Computed values

compound	space group	system	functional	E_vac − E_CBM [eV]
Cs2GeF6	Fm-3m	(110) surface, 6.5 Å film	DFT (PBEsol)	1.83